Simulation summary

Within SevenNet-l3i5+D3(BJ) (machine-learned potential), MgBeSe2 [I-42d] is found to have a V/N of 20.9 Å^3/atom.
SbAlTe3 [P21/m] was studied in DFT-PBEsol (remark: without LO-TO splitting), where its highest Γ-point phonon frequency equals 383 cm⁻¹.
Within DD-PBE0, Br_I in BiSeI [P21/m, #11] (1 in 8) is found to have a calculated widest DOS gap near the Fermi level E_F of 1.865 eV and a calculated energy of the lowest unoccupied state relative to the highest occupied state of 1.865 eV. In experiments on undoped BiSeI (Pnma), the optical gap is 1.32 eV (light polarised E perpendicular to c).
Within DFT-HSE06, CoTi2S4 [C2/m, #12] (remark: doubtful: it includes the strain energy of another functional's geometry) is found to have a formation enthalpy of -1.20 eV atom⁻¹.